NbRh (space group P21/m)
functional: HSE
computed band gap: 0.00 eV
expt.: NbRh (phase not stated): band gap = 0 eV (a metal, no gap)

Ga2Al2As3Sb (space group C2), -3% biaxial strain in the (001) plane, other dimensions held
functional: GGA-PBEsol
E_strained − E_unstrained: 22.60 meV per atom
mean in-plane stress (negative in compression): -5.312 GPa

Tl2AgNaS2Se2 (space group C2, no. 5)
functional: PET-OMAD-S (machine-learned potential)
Voigt–Reuss–Hill shear modulus: 10.74 GPa
E_Hill: 29.51 GPa
highest zone-center phonon frequency of the computed cell: 272.5 cm^-1
ν_VRH: 0.373
polycrystalline longitudinal sound velocity: 3.060 km s⁻¹
transverse sound velocity v_t of the polycrystalline aggregate: 1.376 km s⁻¹

Li4NBr (space group R-3m, no. 166)
functional: RPA@r²SCAN
ΔH_f: -0.93 eV atom⁻¹

ordered Ba0.25Sr0.75S (space group Cmmm, no. 65)
functional: r²SCAN
ΔH_f: -2.46 eV atom⁻¹

PtZr3Se8 (space group P-3m1, no. 164)
functional: r²SCAN+D3(BJ)
volume per atom: 24.4 Å³ per atom

4Hb-tantalum disulphide, -2.25% biaxial strain in (11-20), no Poisson relaxation
functional: LDA
N(E) within ~0.4 eV of E_F: 0.509 states/eV per atom

ZrSiC2 (space group P63mc), -1.5% biaxial strain in the (0001) plane
functional: M11
computed min. direct gap: 5.863 eV

Ga3BP3Sb (space group P3m1)
functional: GGA-PBEsol
volume per atom: 19.6 Å³ per atom

Li2O (dilithium oxide) (space group Pnma, no. 62), +1.6% uniaxial deformation along [100]
functional: LDA
computed band gap: 5.82 eV
expt.: unstrained Li2O (Fm-3m): band gap = 8.0 eV (single crystal)

PbFe6Si (space group P4/mmm, no. 123)
functional: PBEsol+SOC
net spin moment: 1.45 μ_B/atom

CdI2-type silicon(IV) sulfide, under 4.5 GPa pressure
functional: r²SCAN+D3(BJ)
ΔV/V_0: -8.749 %

BaPtAu4 (space group Cmmm), at 4 GPa
functional: GGA-PBEsol
volume per atom: 20.2 Å³ per atom

ordered GeSe0.25S0.75 (space group Pm, no. 6)
functional: rVV10
m_h* (harmonic average over directions): 0.629 mₑ
Voigt–Reuss–Hill shear modulus: 18.17 GPa
E_Hill: 45.47 GPa
highest zone-center phonon frequency of the computed cell: 296.4 cm^-1
excess enthalpy over a mechanical mixture of Pnma GeSe and Pnma GeS: 5.282 meV per atom
ν_VRH: 0.252

In4BiNi (space group P4/mmm, no. 123)
functional: r²SCAN
volume per atom: 25.4 Å³ per atom

Al2Ga3N4P (space group R3m, no. 160), (10-10)-plane biaxial strain: +1%
functional: r²SCAN
remark: without LO-TO splitting
highest Γ-point phonon frequency: 737 cm^-1

Ti3Ge2Si4 (space group C222, no. 21)
functional: SevenNet-l3i5 (machine-learned potential)
lowest q = 0 optical phonon frequency ν_opt (minus sign if imaginary): 94.77 cm^-1

SrAu2CuSn (space group I-4m2)
functional: PET-MAD-S 1.6 (machine-learned potential)
lowest q = 0 optical phonon frequency ν_opt (minus sign if imaginary): 54.31 cm^-1

Mo2HfSi2C5 (space group R3m, no. 160)
functional: r²SCAN
D_calc: 6.496 g/cm³
average nearest-neighbor distance: 1.959 angstrom
cell parameter a: 3.207 angstrom
lattice constant c: 41.90 angstrom
mean Mo-site bond distance (CN = 4): 2.046 angstrom

VClBr3 (space group Pmn2_1, no. 31)
functional: r²SCAN+D3(BJ)
maximum local spin moment: 0.968 Bohr magnetons

SnPtTe3S (space group P3m1, no. 156)
functional: rev-vdW-DF2
volume per atom: 26.9 Å³ per atom

AlGa2BP4 (space group Amm2, no. 38)
functional: r²SCANh
computed band gap: 1.72 eV

ZnMgSSe (space group R3m, no. 160), -2.4% biaxial strain in (10-10), no Poisson relaxation
functional: r²SCAN
average nearest-neighbor distance: 2.358 angstrom
minimum first-shell distance around Zn: 2.305 angstrom
maximum first-shell Zn–neighbour separation r_max: 2.430 angstrom

Al2Ta2Ti (space group P4/mbm, no. 127)
functional: WC
N(E) within ~0.2 eV of E_F: 0.679 states/eV per atom

In2SSeTe (space group P2_1/m, no. 11), lattice fixed to that of Sb2SSeTe
functional: vdW-DF2
remark: doubtful: the gap is so narrow that the bands may be crossed or inverted
computed band gap: 0.09 eV

MoTa4 (space group R-3m, no. 166)
functional: SCAN+rVV10
volume per atom: 17.0 Å³ per atom

chalcopyrite ZnSiAs2 (space group I-42d)
functional: HSE
computed min. direct gap: 1.799 eV
expt.: smallest direct gap = 2.13 eV (300 K, A transition, electroreflectance)

Mg2ScCu (space group F-43m)
functional: vdW-DF3-opt1
ΔH_f: -0.08 eV atom⁻¹

InGaAlBP4 (space group I-4)
functional: LDA
computed min. direct gap: 1.118 eV

SnInCu10 (space group C2/m, no. 12), (010)-plane biaxial strain: -1.6%
functional: HSE
N(E) within ~0.4 eV of E_F: 0.215 states/eV per atom
E_strained − E_unstrained: 2.801 meV per atom
mean in-plane stress (negative in compression): -1.986 GPa

VAlC2 (space group P3m1)
functional: LAK
N(E) within ~0.2 eV of E_F: 0.261 states/eV per atom
average band velocity magnitude at E_F: 3.665 10⁵ m/s

Au2AgGa (space group I4/mmm)
functional: HSE
N(E) within ~0.2 eV of E_F: 0.290 states/eV per atom
average band velocity magnitude at E_F: 12.13 10⁵ m/s